Calculated properties

crystal; space group; system; theory; remark; result
Ba4GeP; P4/mmm; -; mBEEF; -; DOS near E_F (about ±0.4 eV) 0.502 states/eV per atom
In6Al2N5As3; Cm; -; HSE; -; DOS near E_F (about ±0.4 eV) 0.056 states/eV per atom
TiNb5C3; P31m; -; r2SCAN+SOC; -; DOS near E_F (about ±0.4 eV) 0.535 states/eV per atom
Nb4Rh4Sn3Sb; P-43m; (111) plane strained biaxially by +1%, remaining dimensions unchanged; HSE03; -; "DOS near E_F (about ±0.4 eV) 0.792 states/eV per atom; elastic strain energy 4.702 meV per atom; half-trace of the in-plane stress tensor (compression negative) 3.770 GPa"
La2LuY3Bi6; C2/m; -; HSE; -; "DOS near E_F (about ±0.4 eV) 0.106 states/eV per atom; energy relative to the composition-weighted average of LaYBi2 and LuYBi2 in their R-3m forms 9.320 meV per atom"
Ca3W2N6; I4/mmm; (001) plane strained biaxially by -3.6%, remaining dimensions unchanged; r²SCAN; -; "DOS near E_F (about ±0.4 eV) 0.080 states/eV per atom; elastic strain energy 50.34 meV per atom; half-trace of the in-plane stress tensor (compression negative) -17.86 GPa"
BePbSb2; I-42d; -; HSE; -; DOS near E_F (about ±0.4 eV) 0.074 states/eV per atom
ordered Hf0.75Ti0.25Se1.25Te0.75; P3m1; external pressure of 8 GPa; rVV10; -; DOS near E_F (about ±0.4 eV) 0.326 states/eV per atom
Pt4AgCu5; Pmmm; -; optB88-vdW; -; DOS near E_F (about ±0.4 eV) 0.815 states/eV per atom
W2TiMoTe8; P3m1; -; rVV10; -; "DOS near E_F (about ±0.4 eV) 0.314 states/eV per atom; Voigt–Reuss–Hill shear modulus 22.21 GPa; Hill-averaged Young's modulus 55.75 GPa; single-crystal elastic constant C11 97.53 GPa; single-crystal elastic constant C12 30.57 GPa; single-crystal elastic constant C13 16.28 GPa"
Cr2Ru5Ir; I4/mmm; -; LDA; "not the ground state; doubtful"; DOS near E_F (about ±0.4 eV) 1.147 states/eV per atom
Zr4AuIn; P2/m; -; HSE; -; DOS near E_F (about ±0.4 eV) 0.650 states/eV per atom
Ti3TaNb2W3Al3; Cmm2; -; WC; -; DOS near E_F (about ±0.4 eV) 0.587 states/eV per atom
ZrTiN; Cmmm; -; GGA-PBEsol; -; "DOS near E_F (about ±0.4 eV) 0.553 states/eV per atom; Voigt–Reuss–Hill shear modulus 113.2 GPa; Hill-averaged Young's modulus 285.8 GPa; max. Γ phonon freq. (computed cell) 594.8 cm^-1; energy relative to the composition-weighted average of Zr2N and Ti2N in their Pnnm forms 28.59 meV per atom; ν (Hill average) 0.263"
Si3C; P3m1; at 3 GPa; GFN1-xTB (tight binding); -; DOS near E_F (about ±0.4 eV) 0.249 states/eV per atom
Ti2MnTl; P4/mmm; -; r²SCAN; -; "DOS near E_F (about ±0.4 eV) 0.587 states/eV per atom; max. Γ phonon freq. (computed cell) 296.7 cm^-1"
BaCa3Zn4Ge4; C2/m; -0.8% uniaxial strain along [001]; GGA-PBEsol; -; "DOS near E_F (about ±0.4 eV) 0.258 states/eV per atom; elastic strain energy 0.533 meV per atom; longitudinal stress in uniaxial tension (+) or compression (−) -0.999 GPa"
Mg2Ni3PdAl2; I4mm; -; WC; -; DOS near E_F (about ±0.4 eV) 0.464 states/eV per atom
Nb3V3Ir2; R32; -; WC; -; DOS near E_F (about ±0.4 eV) 0.871 states/eV per atom
SrAg2Al3; P6/mmm; -; r²SCAN; -; DOS near E_F (about ±0.4 eV) 0.269 states/eV per atom
B5AlAs2Sb4; P3m1; -; r²SCAN; -; DOS near E_F (about ±0.4 eV) 0.137 states/eV per atom
Mg2RuIn3; R-3m; -; GGA-PBEsol; -; "DOS near E_F (about ±0.4 eV) 0.422 states/eV per atom; Voigt–Reuss–Hill shear modulus 36.87 GPa; Hill-averaged Young's modulus 95.85 GPa; single-crystal elastic constant C11 108.1 GPa; single-crystal elastic constant C12 53.63 GPa; single-crystal elastic constant C13 59.81 GPa"
SrNi2Al9; P6/mmm; -; TM; -; DOS near E_F (about ±0.4 eV) 0.350 states/eV per atom
ordered LaSn0.75Ge0.25; Cm; -; LAK; -; DOS near E_F (about ±0.4 eV) 0.673 states/eV per atom